Calculated properties

When Cd2MgSe3 (P3m1) is calculated with DFT-PBEsol, the bulk modulus is 51 GPa.
When CuAu-I ordered InGaAs2 (P-4m2) is calculated with PET-OMAD-S (machine-learned potential), the bulk modulus is 58 GPa.
When NiRhAl2 (P4/mmm) is calculated with DFT (r2SCAN), the bulk modulus is 194 GPa.
Measurements on NaF (Fm-3m) find a bulk modulus of 46.5 GPa (rocksalt, 293 K). We ran DFT-PBEsol on rock-salt NaF and found that its bulk modulus is 50 GPa.